First-principles data

Task: estimate the PET-OMat-S (machine-learned potential) result for Au2Zn2In in P4/mbm.
Answer: E_form -0.2 eV atom⁻¹

Q: What does r²SCAN give for the (010) surface of Mg2B in C2/m (9.4 Å film) (remark: doubtful)?
A: The electronic density of states near the Fermi level (within about 0.2 eV) is 0.332 states/eV per atom.

Q: What does DFT-LDA give for AuAlSeS in Cm?
A: The volume is 20 Å3/atom.

Task: estimate the HSE12s result for a (010)-oriented surface of PtPd5GeSi2 in Amm2 (11.2 Å thick film).
Answer: electronic density of states near the Fermi level (within about 0.2 eV) 0.195 states/eV per atom

Task: estimate the GGA-PBEsol result for K4AgAu3C8 in Fmmm.
Answer: E_form 0.3 eV atom⁻¹

Q: What does GGA-PBEsol give for Tl2CdTiO4 in I-4?
A: The strong-absorption onset (α = 10 μm⁻¹) is 2.481 eV, the optical reflectivity at a wavelength of 589 nm is 23.23 %, the index of refraction at 589 nm is 2.860, the extinction coefficient κ (λ = 589 nm) is 0.044, the index of refraction at 193 nm is 2.131 and the extinction coefficient κ (λ = 193 nm) is 1.714.

Q: What does r2SCAN+D3(BJ) give for a sheet of AsP3 in Cm (1 layer)?
A: The E_form is 0.2 eV atom⁻¹.

Q: What does r2SCAN+D3(BJ) give for an isolated sheet of NbTi2Sn2S10 in C2/m (1-layer-thick film)?
A: The WF is 5.9 eV.

Task: estimate the r²SCAN result for a (11-20)-oriented surface of La2LuScO6 in P-6m2 (5.6 Å thick film).
Answer: computed minimum direct band gap 3.151 eV

Q: What does DFT-LDA give for Li replacing Nb in 2H-NbS2 in P63/mmc (substitution level 1/8)?
A: The electronic density of states near the Fermi level (within about 0.4 eV) is 0.611 states/eV per atom.

Task: estimate the GGA-PBEsol result for a (110)-oriented surface of Mg4La2PtAg in Amm2 (5.8 Å thick film).
Answer: electronic density of states near the Fermi level (within about 0.2 eV) 0.835 states/eV per atom

Q: What does BEEF-vdW give for the (010) surface of La2YRhPd2Sn3 in Amm2 (13.1 Å film) (remark: doubtful: it includes the strain energy of another functional's geometry)?
A: The surface formation energy is 1.1 J m⁻².

Task: estimate the MACE-MPA-0 (machine-learned potential) result for neutral As on the Sb site (site 2 of 4) in Ga7BAs4Sb4 in P1 (pure-element reservoirs, 32-atom supercell).
Answer: E_form -0.3 eV

Q: What does HSE give for a neutral Al-on-As antisite in GaAl3As2Sb2 in P-4m2 (32-atom cell)?
A: The computed largest spacing between adjacent energy levels near the Fermi level is 0.994 eV and the computed highest occupied to lowest unoccupied eigenvalue gap is 0.000 eV.

Task: estimate the HSE result for a (100)-oriented surface of SrCa4S5 in C2/m (11.6 Å thick film).
Answer: ionization potential 5.1 eV

Task: estimate the r2SCAN+D3(BJ)-ATM+SOC result for a neutral Ge-site vacancy in La3AgAl3Ge2 in P31m (simulation box of 27 atoms).
Answer: electronic density of states near the Fermi level (within about 0.4 eV) 0.478 states/eV per atom